Computed values

Formula & Case & Method & Remark & Result \\
\hline
Si(111):H (1 H per top Si) & etch step (*Si)GeH2Cl + HF(g) → *SiH + GeH2ClF(g) (HF breaking the last Ge-Si back bond), 1.15 nm² cell & HSE06-D3(BJ)//r2SCAN+rVV10 with a CCSD(T) cluster correction & not checked against measurements & adsorption energy before reaction (negative if bound) -0.24 eV; reaction energy (from the separated reactants to the separated products) 0.08 eV; reaction energy (from the separated reactants to the adsorbed products, before desorption) -0.14 eV; desorption energy of the gaseous product 0.22 eV \\
amorphous SiO$_{2}$ with 4.1 OH groups per square nanometer & reaction (O)2Hf(NEtMe)2* + H2O → (O)2Hf(NEtMe)(OH)* + HNEtMe (co-reactant's ligand exchange; following O-H* + Hf(NEtMe)4 → O-Hf(NEtMe)3* + HNEtMe and then O-H* + O-Hf(NEtMe)3* → (O)2Hf(NEtMe)2* + HNEtMe; the grafted Hf is bonded to two O of the surface), 1.45 nm² cell & ωB97M-V//r2SCAN+rVV10 & not checked against measurements; one patch of a glass that a learned potential made; the reference surface relaxed to a lower form & adsorption energy before reaction (negative if bound) -0.87 eV; reaction energy (from the separated reactants to the separated products) -0.20 eV; reaction energy (from the separated reactants to the separated products, at the best site found) -0.40 eV; reaction energy (from the separated reactants to the adsorbed products, before desorption) -1.43 eV; desorption energy of the gaseous product 1.23 eV \\